Simulation summary

epsilon-InSe, two-dimensional (2D) nanosheet, 3 layers
functional: DFT (LDA)
ionization energy: 5.7 eV

Mo2S3Se (C2/m), two-dimensional (2D) nanosheet, 2 layers
functional: DFT (r2SCAN)
ionization energy: 5.8 eV

HfSiO4 (I41/amd), (110) surface, 11.6 Å film
functional: DFT-PBE
ionization energy: 7.9 eV

GaB2N2As (Cm), (010) surface, 9.1 Å film
functional: DFT-PBE
remark: doubtful: the cells may differ in a second way, such as a distortion that only some of them made, so their differences needn't come from the stated change
ionization energy: 5.1 eV

layered hexagonal AlN(10-10), 17.2 Å film
functional: DFT-PBE
ionization energy: 4.5 eV
expt.: AlN (P63mc): ionisation energy = 9.5 eV (air-exposed epitaxial film, unchanged after sputter and anneal, synchrotron ARUPS)

chalcopyrite AgGaTe2(110), 6.7 Å film
functional: DFT-PBEsol
ionization energy: 5.3 eV

Hg3Zn2SeTe4(11-20) (R3m), 6.6 Å film
functional: DFT-PBEsol
ionization energy: 5.1 eV

R8 Si(10-11), 5.8 Å film, hydrogen-capped
functional: LAK
ionization energy: 4.9 eV

BaTe (barium telluride), slab cut parallel to the (110) plane, about 10 Å thick, with Pb for the outermost Ba
functional: DFT (LDA)
ionization energy: 5.5 eV

GeSi4(001) (C2/m), 8.3 Å film, hydrogen-capped
functional: DFT (LDA)
ionization energy: 5.2 eV

Janus PtSSe (P3m1), two-dimensional (2D) nanosheet, 1 layer
functional: DFT (r2SCAN)
remark: doubtful
ionization energy: 6.6 eV

AlTaO4 (aluminum tantalum oxide) (I-4m2), (100) surface plane, 5.7 Å film
functional: HSE06@PBE
ionization energy: 7.3 eV